Calculated properties

DLPNO-CCSD(T)/CBS//B3LYP-D4 plus ωB97M-V/SMD solvation run on aqueous-phase hydrolysis of the Si-O linkage by water in the SiF3-OSiH3 cluster representing SiO2, no extra explicit waters, [etchant] = 1 mol/L, by an associative mechanism (remark: this method missed its lab check) finished: Gibbs free energy barrier at 25 °C (largest rise from the reactants or any preceding minimum) = 124.2 kJ mol⁻¹, log₁₀(k_TST/s⁻¹) per bond (pure H₂O, 25 °C) = -9.0
ωB97M-V//r2SCAN+rVV10 run on RuCp2 adsorbed on fluorinated α-Al2O3(0001), with 5.1 terminal F and 5.1 bridging F per nm², molecular adsorption, coverage 0.73 nm⁻² (remark: not checked against measurements; a bond of the surface opens) finished: ΔE_ads (negative means binding) = -1.24 eV
optB88-vdW//rev-vdW-DF2 run on surface reaction Al(CH3)2Cl2_ads → Al(CH3)2Cl_ads + Cl_ads on RuAl(110), Al/Ru termination (remark: this method puts whole depositions too far uphill; a bond is so stretched that an adsorbate may be little more than its pieces) finished: ΔE_rxn (species adsorbed separately) = -0.34 eV
RPBE on rescaled PBEsol geometries run on Ir (iridium) (Fm-3m, #225), adsorbed C* on the (111) facet, unreconstructed stepped (332) slab, type-B close-packed step edge with a triangular microfacet, terraces 12.5 Å across, 8.1 Å of step per C atom (remark: the same calculation in r2SCAN+rVV10 missed its lab check) finished: energetic preference for the best step site over the best terrace site (positive for accumulation at steps) = 0.07 eV, change in step formation energy per unit length when C moves from a terrace site to a step site = -8 meV/Å, base-10 logarithm of the occupation of the most favourable step site relative to the most favourable terrace site (dilute Boltzmann approximation, 25 °C) = 1.2, base-10 logarithm of the occupation of the most favourable step site relative to the most favourable terrace site (dilute Boltzmann approximation, 200 °C) = 0.7, base-10 logarithm of the occupation of the most favourable step site relative to the most favourable terrace site (dilute Boltzmann approximation, 400 °C) = 0.5